First-principles data

* Ag2SiS3 (space group P21/c), +3% biaxial strain in the (001) plane, other dimensions held: HSE06 theoretical lowest direct band-gap energy E_dir 2.654 eV
* orthorhombic MnPd3Ni4 (space group Immm, no. 71): r²SCAN theoretical VBM–CBM gap 0.00 eV
* double perovskite Ca2LaTaO6: MACE-MPA-0 (machine-learned potential) cell volume per atom 14.3 Å³/atom
* orthorhombic Pd4Ag5 (space group Immm, no. 71), lattice fixed to that of Pd4Cu5: HSEsol theoretical VBM–CBM gap 0.00 eV
* rhombohedral ordered Mg0.25Hg0.75S (space group R3m, no. 160), -1% uniaxial deformation along [1-100]: r²SCAN strain energy 0.366 meV atom⁻¹, tension-positive uniaxial stress -0.451 GPa
* orthorhombic PtAgCuAl (space group Pmmm, no. 47), +1.5% shear deformation between [010] and [100]: PET-OMat-S (machine-learned potential) strain energy 0.880 meV atom⁻¹, tangential stress 1.255 GPa
* hexagonal ZnS (space group P63mc, no. 186), (0001) in-plane biaxial strain of +1%: HSE06@PBE theoretical VBM–CBM gap 3.19 eV; vs experiment: unstrained ZnS (phase not stated): band gap 3.7 eV (0 K)
* cubic W6NiGa (space group Pm-3, no. 200): GGA-PBEsol average DOS within approximately ±0.2 eV of the Fermi level 0.559 states/eV per atom
* orthorhombic RhNiAgRu3 (space group Amm2, no. 38): GGA-PBEsol formation energy 0.50 eV per atom
* Be2Cd2Se3Te (space group C2): GGA-PBEsol cell volume per atom 23.1 Å³/atom
* tetragonal ordered Zn2S0.5Se0.5Po (space group I-42m, no. 121), +3% uniaxial deformation along [110]: PET-MAD-S 1.6 (machine-learned potential) cell volume per atom 26.3 Å³/atom
* Co4Ni5Pt (space group Amm2): r²SCAN cell volume per atom 11.2 Å³/atom
* trigonal ordered Mg0.5Hg0.5S (space group P3m1, no. 156): LDA (remark: without LO-TO splitting) highest-frequency Γ mode without LO–TO splitting 345 cm⁻¹
* orthorhombic ordered Zn0.5Mg0.5Se (space group Pmc21, no. 26): PET-OMAD-S (machine-learned potential) shear modulus (VRH average) 17.96 GPa, E_VRH 48.45 GPa, Poisson's ratio from the Hill-averaged bulk and shear moduli 0.349, polycrystalline longitudinal elastic wave velocity v_l 4.274 km/s, transverse elastic wave velocity in the polycrystal 2.058 km/s, elastic Debye temperature θ_D 238.0 K
* Te (space group C2/c): r²SCAN-L theoretical VBM–CBM gap 0.63 eV; vs experiment: Te (hexagonal, P3121): band gap 0.33 eV
* rhombohedral Pt (space group R-3m, no. 166): PET-OMat-S (machine-learned potential) shear modulus (VRH average) 38.92 GPa, E_VRH 110.9 GPa, stiffness matrix element C11 314.1 GPa, stiffness matrix element C12 228.0 GPa, stiffness matrix element C13 198.7 GPa, stiffness matrix element C33 334.0 GPa; vs experiment: Pt (Fm-3m): Young's modulus 168 GPa (293 K); Pt (phase not stated): shear modulus 61 GPa (78 K, wire, torsional oscillation)